{"compound": "Cu1 Mg1 O4 Zn2", "space_group": "I-42m", "system": "cell parameters taken from MgCdZn2O4", "method": "DFT (PBEsol)", "theoretical band gap [eV]": 0.00}
{"compound": "Ca2 Ge4 S3 Se3", "space_group": "P2/m", "method": "hybrid DFT (HSE06)", "theoretical band gap [eV]": 1.23}
{"compound": "Pd3Ni3Ag2AuSn6", "space_group": "R3", "method": "hybrid DFT (HSE06)", "theoretical band gap [eV]": 0.00}
{"compound": "Hf1 O8 Ta2 Ti1", "space_group": "P2/m", "method": "hybrid DFT (HSE06)", "theoretical band gap [eV]": 0.00}